r2SCAN predicts that La5Fe3Al2 intermetallic [I213] has a volume of 25 Å³/atom.
r²SCAN+U gives the potassium actinium neptunium oxide K4AcNp3O12 [C2/m] a volume of 17 Å³/atom.